Simulation summary

1. tetragonal GaAl2N3 (P4/nmm), (110) biaxial strain, ε = +2.4%: PET-OMat-S+D3(BJ) (machine-learned potential) strain energy 11.66 meV per atom, ⟨σ∥⟩ (tension positive) 8.446 GPa
2. rhombohedral Al5AsSb4 (R3m), (0001) biaxial strain, ε∥ = -2.4%, ε⊥ = 0: r2SCAN strain energy 15.47 meV per atom, ⟨σ∥⟩ (tension positive) -3.857 GPa
3. quartz-type germania, uniaxial strain ε = -1.6% along [1-100]: r2SCAN strain energy 0.569 meV per atom, σ_uniaxial (tensile > 0) -0.841 GPa
4. orthorhombic KRb3Pd2H4 (Amm2), -2.4% strain along [010], no Poisson relaxation: MACE-MPA-0 (machine-learned potential) strain energy 1.610 meV per atom, σ_uniaxial (tensile > 0) -0.980 GPa
5. Rb2BiSbO4 (C2), +3% uniaxial strain along [100], other dimensions held: optPBE-vdW strain energy 2.386 meV per atom, σ_uniaxial (tensile > 0) 1.342 GPa
6. ScTaO4 (C2/c), -2.4% biaxial strain in the (001) plane: PET-OMat-S+D3(BJ) (machine-learned potential) strain energy 10.20 meV per atom, ⟨σ∥⟩ (tension positive) -6.421 GPa
7. monoclinic PTO (PbTiO3) (P2_1/m), (100) biaxial strain, ε∥ = +3%, ε⊥ = 0: PBEsol strain energy 10.05 meV per atom, ⟨σ∥⟩ (tension positive) 3.350 GPa
8. monoclinic Sn2SiGe5 (Cm), (001) biaxial strain, ε = +3%: PET-MAD-S 1.6 (machine-learned potential) strain energy 14.67 meV per atom, ⟨σ∥⟩ (tension positive) 3.021 GPa
9. baddeleyite-type TaNO, (001) biaxial strain, ε∥ = +2%, ε⊥ = 0: PET-MAD-S 1.6 (machine-learned potential) strain energy 17.10 meV per atom, ⟨σ∥⟩ (tension positive) 12.38 GPa
10. Sc3InN4 (I4/mmm), +1% uniaxial strain along [001]: r2SCAN strain energy 0.960 meV per atom, σ_uniaxial (tensile > 0) 2.791 GPa
11. CrB4 (Immm), +1.6% biaxial strain in the (001) plane: PET-OMAD-S (machine-learned potential) strain energy 6.538 meV per atom, ⟨σ∥⟩ (tension positive) 8.703 GPa
12. zinc-blende ZnS (F-43m), -1% uniaxial strain along [001]: PET-OMat-S (machine-learned potential) strain energy 0.298 meV per atom, σ_uniaxial (tensile > 0) -0.516 GPa
13. smithsonite (ZnCO3) (R-3c), -2% biaxial strain in the (11-20) plane: PBEsol strain energy 5.205 meV per atom, ⟨σ∥⟩ (tension positive) -4.623 GPa
14. rhombohedral YSc2AlN4 (R-3m), (10-10) biaxial strain, ε∥ = +1.6%, ε⊥ = 0: r2SCAN strain energy 8.956 meV per atom, ⟨σ∥⟩ (tension positive) 7.580 GPa
15. Cu2HgSiS4 (Pc), +4.5% shear strain between [001] and [010]: CHGNet 0.3.0 (machine-learned potential) strain energy 1.090 meV per atom, shear stress 0.389 GPa
16. zinc blende ZnO, +2.4% strain along [001], no Poisson relaxation: mBEEF strain energy 2.130 meV per atom, σ_uniaxial (tensile > 0) 1.458 GPa
17. monoclinic Pb4STe3 (C2/m), +1.5% strain along [010], no Poisson relaxation: r2SCAN strain energy 1.752 meV per atom, σ_uniaxial (tensile > 0) 1.132 GPa
18. tetragonal Ga2AlN3 (I-4m2), uniaxial strain ε = +1.6% along [110]: r2SCAN strain energy 1.641 meV per atom, σ_uniaxial (tensile > 0) 3.094 GPa
19. monoclinic HgZn4SeTe4 (Cm), (001) biaxial strain, ε∥ = +1.5%, ε⊥ = 0: Stillinger-Weber (force field) strain energy 4.769 meV per atom, ⟨σ∥⟩ (tension positive) 1.782 GPa
20. γ-silicon nitride, (111) biaxial strain, ε = +2%: non-SCC DFTB (tight binding) strain energy 9.432 meV per atom, ⟨σ∥⟩ (tension positive) 7.908 GPa
21. orthorhombic NaIn2I3 (Immm), (010) biaxial strain, ε∥ = -4.5%, ε⊥ = 0: PBEsol strain energy 28.45 meV per atom, ⟨σ∥⟩ (tension positive) -3.069 GPa
22. chalcopyrite-type zinc tin antimonide, (110) biaxial strain, ε = +1.5%: PBEsol+D3 strain energy 4.144 meV per atom, ⟨σ∥⟩ (tension positive) 1.438 GPa
23. rhombohedral GaAlAsSb (R3m), (0001) biaxial strain, ε = -2%: r2SCAN strain energy 9.182 meV per atom, ⟨σ∥⟩ (tension positive) -2.847 GPa
24. rhombohedral HgZn4STe4 (R3m), uniaxial strain ε = +0.5% along [1-100]: r²SCAN+D3(BJ) strain energy 0.126 meV per atom, σ_uniaxial (tensile > 0) 0.291 GPa
25. cubic Mn2CoIn (F-43m), (111) biaxial strain, ε = -1.5%: HSE06 (remark: not the ground state; doubtful) strain energy 4.960 meV per atom, ⟨σ∥⟩ (tension positive) -3.309 GPa
26. MgZnS2 (P3m1), +2% uniaxial strain along [1-100]: MS1 strain energy 2.397 meV per atom, σ_uniaxial (tensile > 0) 1.757 GPa
27. cubic silicon (Si) (Ia-3), (001) biaxial strain, ε = -2%: SCC-DFTB (tight binding) strain energy 10.57 meV per atom, ⟨σ∥⟩ (tension positive) -4.692 GPa
28. Mg2Cd3S4Se (Imm2), -0.75% biaxial strain in the (001) plane: r²SCAN-L strain energy 0.576 meV per atom, ⟨σ∥⟩ (tension positive) -0.322 GPa
29. wurtzite ZnSe (P63mc), +2% uniaxial strain along [1-100]: r2SCAN strain energy 2.290 meV per atom, σ_uniaxial (tensile > 0) 1.627 GPa
30. B2 potassium hydride, (001) biaxial strain, ε∥ = +2.4%, ε⊥ = 0: r2SCAN strain energy 3.610 meV per atom, ⟨σ∥⟩ (tension positive) 1.206 GPa
31. monoclinic MgHgZnCdTe4 (Cm), (010) biaxial strain, ε = -3%: PBEsol strain energy 11.03 meV per atom, ⟨σ∥⟩ (tension positive) -1.692 GPa
32. trigonal Cd4Hg2STe5 (P3m1), (0001) biaxial strain, ε = -2%: PET-OMAD-S (machine-learned potential) strain energy 5.730 meV per atom, ⟨σ∥⟩ (tension positive) -1.436 GPa